Calculated properties

the aqueous equilibrium [HfCl5(H2O)]⁻ + Cl⁻ ⇌ [HfCl6]²⁻ + H2O by LC-ωPBE-D3(BJ)/SMD//B3LYP-D4 with no outer waters (remark: the same calculation in ωB97M-V/SMD missed its lab check; the method's mean absolute error on like measurements is 8.8 log units) → log₁₀ K<sub>bind</sub> (25 °C) 5.2
[Ru(H<sub>2</sub>O)<sub>6</sub>]³⁺(aq) + C<sub>2</sub>H<sub>2</sub>O<sub>2</sub>S²⁻(aq) ⇌ [Ru(C<sub>2</sub>H<sub>2</sub>O<sub>2</sub>S)(H<sub>2</sub>O)<sub>4</sub>]⁺(aq) + 2 H<sub>2</sub>O, ligand, in any protonation state: thioglycolate by PBE0-D3(BJ)/SMD//B3LYP-D4 with no outer waters (remark: the same calculation in ωB97M-V/SMD missed its lab check; the method's mean absolute error on like measurements is 8.8 log units) → log₁₀ K<sub>bind</sub> (25 °C) 52.0
Cl⁻ binding to [Ti(H<sub>2</sub>O)<sub>6</sub>]³⁺ in water to give [TiCl(H<sub>2</sub>O)<sub>5</sub>]²⁺ and H<sub>2</sub>O by LC-ωPBE-D3(BJ)/SMD//B3LYP-D4 with no outer waters (remark: the same calculation in ωB97M-V/SMD missed its lab check; the method's mean absolute error on like measurements is 8.8 log units) → log₁₀ K<sub>bind</sub> (25 °C) 11.6
aqueous equilibrium [Fe(C2O4)2(H2O)2]⁻ + C2O4²⁻ ⇌ [Fe(C2O4)3]³⁻ + 2 H2O, ligand, in any protonation state: oxalate by PBE0-D3(BJ)/SMD//B3LYP-D4 with no outer waters (remark: the same calculation in ωB97M-V/SMD missed its lab check; the method's mean absolute error on like measurements is 8.8 log units) → log₁₀ K<sub>bind</sub> (25 °C) 14.5
aqueous-phase ligand substitution [Ni(H<sub>2</sub>O)<sub>6</sub>]²⁺ + C<sub>7</sub>H<sub>3</sub>NO<sub>4</sub>²⁻ → [Ni(C<sub>7</sub>H<sub>3</sub>NO<sub>4</sub>)(H<sub>2</sub>O)<sub>3</sub>] + 3 H<sub>2</sub>O, ligand, in any protonation state: dipicolinate by r2SCAN-D4/SMD//B3LYP-D4 with 12 explicit outer waters (remark: the same calculation in ωB97M-V/SMD missed its lab check; the method's mean absolute error on like measurements is 1.9 log units; a structure keeps a stray imaginary mode) → log₁₀ K<sub>bind</sub> (25 °C) 14.5
aqueous complexation of the [Cu(H<sub>2</sub>O)<sub>4</sub>]⁺ cation by the C<sub>2</sub>H<sub>2</sub>N<sub>3</sub>⁻ anion to produce [Cu(C<sub>2</sub>H<sub>2</sub>N<sub>3</sub>)(H<sub>2</sub>O)] + 3 H<sub>2</sub>O, ligand, in any protonation state: 1,2,3-triazole by ωB97M-V/C-PCM//B3LYP-D4 with no outer waters (remark: the same calculation in ωB97M-V/SMD missed its lab check) → log₁₀ K<sub>bind</sub> (25 °C) 11.0
[Fe(H<sub>2</sub>O)<sub>6</sub>]³⁺(aq) + C<sub>2</sub>O<sub>4</sub>²⁻(aq) ⇌ [Fe(C<sub>2</sub>O<sub>4</sub>)(H<sub>2</sub>O)<sub>4</sub>]⁺(aq) + 2 H<sub>2</sub>O, ligand, in any protonation state: oxalate by r2SCAN-D4/SMD//B3LYP-D4 with 12 explicit outer waters (remark: the same calculation in ωB97M-V/SMD missed its lab check; the method's mean absolute error on like measurements is 1.9 log units) → log₁₀ K<sub>bind</sub> (25 °C) 11.6
reaction [Co(H<sub>2</sub>O)<sub>6</sub>]²⁺ + H<sub>2</sub>NSO<sub>3</sub>⁻ ⇌ [Co(H<sub>2</sub>NSO<sub>3</sub>)(H<sub>2</sub>O)<sub>5</sub>]⁺ + H<sub>2</sub>O in aqueous solution, ligand, in any protonation state: sulfamate by ωB97M-V/SMD//B3LYP-D4 with no outer waters (remark: this method missed its lab check; the method's mean absolute error on like measurements is 8.1 log units) → log₁₀ K<sub>bind</sub> (25 °C) 2.4, standard Gibbs free energy of reaction at 25 °C -13.4 kJ/mol
ligand exchange reaction [In(H<sub>2</sub>O)<sub>6</sub>]³⁺ + C<sub>4</sub>H<sub>4</sub>NO<sub>2</sub>⁻ → [In(C<sub>4</sub>H<sub>4</sub>NO<sub>2</sub>)(H<sub>2</sub>O)<sub>5</sub>]²⁺ + H<sub>2</sub>O in water, ligand, in any protonation state: succinimidate by ωB97M-V/C-PCM//B3LYP-D4 with no outer waters (remark: the same calculation in ωB97M-V/SMD missed its lab check) → log₁₀ K<sub>bind</sub> (25 °C) 25.3
aqueous equilibrium [Cu(H2O)4]⁺ + C10H12N2O8⁴⁻ ⇌ [Cu(C10H12N2O8)(H2O)]³⁻ + 3 H2O, ligand, in any protonation state: ethylenediaminetetraacetate by ωB97M-V/C-PCM//B3LYP-D4 with no outer waters (remark: the same calculation in ωB97M-V/SMD missed its lab check) → log₁₀ K<sub>bind</sub> (25 °C) 28.8
ligand exchange reaction [Ga(H<sub>2</sub>O)<sub>6</sub>]³⁺ + HO<sub>2</sub>⁻ → [Ga(HO<sub>2</sub>)(H<sub>2</sub>O)<sub>5</sub>]²⁺ + H<sub>2</sub>O in water, ligand, in any protonation state: peroxide by ωB97M-V/SMD//B3LYP-D4 with no outer waters (remark: this method missed its lab check; the method's mean absolute error on like measurements is 8.1 log units) → log₁₀ K<sub>bind</sub> (25 °C) 20.5, standard Gibbs free energy of reaction at 25 °C -117.2 kJ/mol
ligand exchange [Sn(H<sub>2</sub>O)<sub>5</sub>]²⁺ + C<sub>3</sub>H<sub>3</sub>N<sub>2</sub>⁻ ⇄ [Sn(C<sub>3</sub>H<sub>4</sub>N<sub>2</sub>)(OH)(H<sub>2</sub>O)]⁺ + 3 H<sub>2</sub>O in aqueous medium, ligand, in any protonation state: imidazole by ωB97M-V/SMD//B3LYP-D4 with 12 explicit outer waters (remark: this method missed its lab check; the method's mean absolute error on like measurements is 1.8 log units) → log₁₀ K<sub>bind</sub> (25 °C) 15.3, standard Gibbs free energy of reaction at 25 °C -87.2 kJ/mol